Crystal	System	Theory	Remark	Result
a free-standing (101) film of 6 cation layers cut from rutile (P42/mnm) TiO2	2×1 cell, with 1 H2O taken up on each face per 50 Å² cell	r2SCAN+rVV10	not checked against measurements	mean bond length in cation layer 1 (counted from the surface, mean of both faces) 1.888 Å; mean bond length in cation layer 2 (counted from the surface, mean of both faces) 1.940 Å; mean bond length in cation layer 3 (counted from the surface, mean of both faces) 1.951 Å
free-standing (100) slab of polar orthorhombic (Pca21) HfO$_{2}$ with 6 cation layers	polar axis: c, adsorbed HCl: 1 per face, cell area: 25 Å²	r2SCAN+rVV10	not checked against measurements	mean bond length in cation layer 1 (counted from the surface, mean of both faces) 2.147 Å; mean bond length in cation layer 2 (counted from the surface, mean of both faces) 2.123 Å; mean bond length in cation layer 3 (counted from the surface, mean of both faces) 2.127 Å
freestanding Hf$_{0.5}$Zr$_{0.5}$O$_{2}$ membrane with (101) faces and 5 cation layers, derived from the tetragonal P42/nmc polymorph	orientation given in the axes of a 3.6 × 3.6 × 5.2 Å cell, Hf planes alternating with Zr planes, 5 H$_{2}$O per surface, in-plane cell area 45 Å²	r2SCAN+rVV10	not checked against measurements; some molecules are loosely bound and turn easily; sensitive to the arrangement of H	mean bond length in cation layer 1 (counted from the face with the higher vacuum level) 2.112 Å; mean bond length in cation layer 2 (counted from the face with the higher vacuum level) 2.131 Å; mean bond length in cation layer 3 (counted from the face with the higher vacuum level) 2.142 Å; mean bond length in cation layer 4 (counted from the face with the higher vacuum level) 2.144 Å; mean bond length in cation layer 5 (counted from the face with the higher vacuum level) 2.125 Å
free-standing (110) film of 11 cation layers cut from zinc blende (F-43m) GaN	bare slab, Miller indices for a 4.5 × 4.5 × 4.5 Å cell	r2SCAN+rVV10	not checked against measurements	mean bond length in cation layer 1 (counted from the surface, mean of both faces) 1.868 Å; mean bond length in cation layer 2 (counted from the surface, mean of both faces) 1.949 Å; mean bond length in cation layer 3 (counted from the surface, mean of both faces) 1.954 Å; mean bond length in cation layer 4 (counted from the surface, mean of both faces) 1.948 Å; mean bond length in cation layer 5 (counted from the surface, mean of both faces) 1.948 Å; mean bond length in cation layer 6 (counted from the surface, mean of both faces) 1.948 Å
a free-standing (0001) film of 5 cation layers cut from layered hexagonal (P63/mmc) AlN	indexed on a 3.3 × 3.3 × 4.1 Å cell, bare	r2SCAN+rVV10	not checked against measurements	mean bond length in cation layer 1 (counted from the surface, mean of both faces) 1.922 Å; mean bond length in cation layer 2 (counted from the surface, mean of both faces) 1.946 Å; mean bond length in cation layer 3 (counted from the surface, mean of both faces) 1.942 Å
free-standing (100) slab of cubic (Fm-3m) ZrO$_{2}$ with 5 cation layers	clean surface, symmetry-constrained	r2SCAN+rVV10	not checked against measurements; keeps its phase only while its symmetry is held	mean bond length in cation layer 1 (counted from the surface, mean of both faces) 2.087 Å; mean bond length in cation layer 2 (counted from the surface, mean of both faces) 2.180 Å; mean bond length in cation layer 3 (counted from the surface, mean of both faces) 2.204 Å
free-standing fluorite-type CeO$_{2}$ (Fm-3m) nanosheet with (100) faces and 6 cation layers	1 H$_{2}$O adsorbed on each surface per 29 Å² cell	r2SCAN+rVV10	not checked against measurements	mean bond length in cation layer 1 (counted from the surface, mean of both faces) 2.297 Å; mean bond length in cation layer 2 (counted from the surface, mean of both faces) 2.346 Å; mean bond length in cation layer 3 (counted from the surface, mean of both faces) 2.349 Å
free-standing (01-11) film of 6 cation layers cut from hexagonal (P-3m1) La2O3	5 H$_{2}$O adsorbed per side per 55 Å², (2×1) surface unit cell, indices of the 3.9 × 3.9 × 6.1 Å bulk cell	r2SCAN+rVV10	not checked against measurements	mean bond length in cation layer 1 (counted from the surface, mean of both faces) 2.498 Å; mean bond length in cation layer 2 (counted from the surface, mean of both faces) 2.448 Å; mean bond length in cation layer 3 (counted from the surface, mean of both faces) 2.450 Å